DFT results

Compound; Case; Method; Remark; Result
bare monoclinic HfO2(001); "W atom (in F5W; bonded to 5 F, and to O of the surface) of reacted WF6 (split into F5OW (with O from the slab, on Hf) and F (on Hf)), coverage 0.95 per nm²"; r2SCAN+rVV10; "the surface is metastable, as it has a lower form; other products may be lower"; "shortest bond length W-F 1.82 Å; longest bond length W-F 2.12 Å; bond length W-O (to the surface) 1.68 Å; height above the adsorbate-free surface's top heavy atom 2.0 Å"
B in an interstitial site of the (103) symmetric tilt grain boundary about [010] in C11b WSi2; one impurity atom per 1.00 nm²; DFT-r2SCAN; not checked against measurements; "Rice-Wang change in the work of separation per solute atom (negative if embrittling) (solute at its most stable site on either fracture surface) -1.74 eV; change in the work of separation per area (solute at its most stable site on either fracture surface) -0.28 J/m²; free-surface segregation energy from an interstitial site in bulk WSi2 (negative if bound) (solute at its most stable site on either fracture surface) -3.58 eV"
anatase TiO2 co-doped with 2 Ga and 2 Sb on Ti sites per 8 formula units; relaxed to zero stress, lowest-energy configuration sampled, SG P2; r2SCAN+rVV10; not checked against measurements; "share of O in the valence band edge 0.96; share of Ti in the conduction band edge 0.75; share of O in the conduction band edge 0.11; share of Sb in the conduction band edge 0.07; share of Ga in the conduction band edge 0.06"
surface decomposition of CH2N* to HCN* + H* on the Al termination of Al3Ti(110); -; optB88-vdW//rev-vdW-DF2; not checked against measurements; reaction energy (each species adsorbed separately) 0.61 eV
underdense amorphous InGaZnO4 of density 5.24 g/cm³; "Zn atom (neighbours O at 1.85, 1.90 and 2.06 Å; nearest metal Ga at 2.97 Å; 6.06 Å from the defect) at an O vacancy (charge +1; the missing O was bonded to 2 In and 1 Ga; nearest metals In at 2.4 Å, In at 2.5 Å, Ga at 3.1 Å, Ga at 3.1 Å and In at 3.5 Å)"; DFT-r2SCAN; "not checked against measurements; a learned potential made the glass; the isotropic part lacks core polarization; this form is never the stable one in HSE06"; "isotropic ⁶⁷Zn hyperfine coupling 80.6 MHz; principal ⁶⁷Zn hyperfine value (smallest in size) 71.7 MHz; principal ⁶⁷Zn hyperfine value (middle in size) 77.1 MHz; principal ⁶⁷Zn hyperfine value (largest in size) 93.1 MHz"
gaseous AlCl2(NHMe); name: dichloro(methylamido)aluminium; ωB97M-V//ωB97X-D3(BJ); -; vertical ionization energy 9.52 eV
clean MgO(100); "surface Mg atom (bonded to 5 O, and to O of the adsorbate; 0.1 Å above the adsorbate-free surface's top heavy atom; one of 2 alike) beside adsorbed atomic O, 0.71 nm⁻² coverage"; r2SCAN ΔSCF on r2SCAN+rVV10 geometries; -; "core-level Mg 2p3/2 binding-energy shift (relative to the substrate's own line) 0.83 eV; initial-state part of the Mg 2p3/2 shift (relative to the substrate's own line) 0.52 eV; final-state (screening) part of the Mg 2p3/2 shift (relative to the substrate's own line) 0.31 eV"
isolated slab with 6 metal-atom layers built from bulk P42/nmc ZrO2 in the (001) orientation; Miller indices refer to a 3.6 × 3.6 × 5.2 Å cell, 1×2 supercell, clean surfaces; one-shot HSE06 on r2SCAN+rVV10 orbitals and geometries; "not checked against measurements; the k-mesh can miss a band edge"; electron affinity (from the bulk band edge, mean of both faces) 3.04 eV